{"compound": "LuLaF6", "space_group": "Pmc21", "method": "r2SCAN", "formation energy [eV/atom]": -4.4}
{"compound": "CuKSe", "space_group": "P4/nmm", "system": "non-spin-polarized", "method": "r2SCAN", "formation energy [eV/atom]": -0.7}
{"compound": "PbTl2NiSc5", "space_group": "Cmcm", "method": "r2SCAN", "formation energy [eV/atom]": -0.5}
{"compound": "AuCl", "space_group": "P42/ncm", "method": "r2SCAN+D4", "formation energy [eV/atom]": -0.3, "observed": "AuCl (I41/amd): formation enthalpy -35.2 kJ/mol (298 K)"}
{"compound": "MoClF2", "space_group": "P42/mnm", "method": "r2SCAN+U", "formation energy [eV/atom]": -2.3}
{"compound": "RbLiAu4", "space_group": "Cmmm", "method": "r2SCAN", "formation energy [eV/atom]": -0.3}
{"compound": "V2RhIr", "space_group": "Pmmm", "method": "r2SCAN", "formation energy [eV/atom]": -0.5}
{"compound": "Ir3Ca2NaO9", "space_group": "Cmcm", "method": "r2SCAN", "formation energy [eV/atom]": -1.7}